{"compound": "4H-SiC", "system": "W_Si defect, Si(k) site, total magnetization 1 μ_B (q = +1) and 2 μ_B (q = 0)", "method": "HSE06", "remark": "such values missed their lab check", "structural relaxation energy of the q = +1 state from the atomic positions of the q = 0 state [eV]": 0.34, "Huang–Rhys factor in charge state +1, starting from the geometry of charge state 0": 5.4, "energy of the effective phonon mode at charge +1, 1D configuration coordinate for the +1/0 transition [meV]": 53, "structural relaxation energy of the q = 0 state from the atomic positions of the q = +1 state [eV]": 0.32, "Huang–Rhys factor in charge state 0, starting from the geometry of charge state +1": 5.3, "energy of the effective phonon mode at charge 0, 1D configuration coordinate for the +1/0 transition [meV]": 52}